Computed values

crystal & case & theory & net Bader charge on the In atom [e] & outward relaxation of the In atom [Å] & shortest surface bond of the In atom [Å] & remaining back-bond count of the In atom to the surface \\
\hline
fluorinated bixbyite In2O3(111) with 3.4 F/nm² & top In atom (originally bonded to 3 O and 3 F) carrying 1 I (the surface has 1 F fewer), surface unit cell of 1.78 nm² & r2SCAN+rVV10 & 1.90 & 0.03 & 2.09 & 5 \\